DFT results

Crystal, Case, Functional, Remark, ¹⁷O C_Q [MHz]
amorphous InGaZnO4 quenched at 270 K/ps, "O atom (bonded to 2 In, 1 Ga and 1 Zn at 1.90 to 2.28 Å), quenched sample no. 7, free of defects", LAK on r²SCAN geometries, "such values missed their lab check; a learned potential made the glass; the sign means little, as η is near 1", 1.91